Computed values

According to r2SCAN on HSE06 geometries, the Si-Be pair (SiAl–BeAl) in wurtzite aluminium nitride (P6_3mc, hexagonal) (+1 charge state, S = 1/2, symmetry close to Cs) has a net spin on all the Al atoms of 0.00 electrons, a net spin on all the Be atoms of 0.01 electrons, a net spin on all the N atoms of 0.99 electrons and a net spin on all the Si atoms of 0.00 electrons.

At the r2SCAN on HSE06 geometries level, the H-Zn pair (H_i–Zn_Al) in sapphire (aluminum(III) oxide) (spin-1/2 center with charge -1 and roughly C3 symmetry) (remark: this charge is never the stable one) shows a net spin on all the Al atoms of 0.01 electrons, a net spin on all the H atoms of 0.62 electrons, a net spin on all the O atoms of 0.34 electrons and a net spin on all the Zn atoms of 0.03 electrons.